[GGA-PBEsol] Mg4PdAu3Al2 (#5) (remark: doubtful: the k-mesh, or the interpolation on it, may be too coarse): highest zone-centre vibration of the computed cell = 367.9 cm⁻¹
[rVV10] h-boron nitride (#194), shear strain of +4.5% between the [11-20] and [1-100] directions: energy relative to the unstrained cell = 19.40 meV/atom, shear stress = 15.26 GPa
[r²SCAN+rVV10] B3 beryllium telluride: formation energy = -0.46 eV per atom
[PET-MAD-S 1.6 (machine-learned potential)] Hf3Sb (#223): bulk modulus = 116 GPa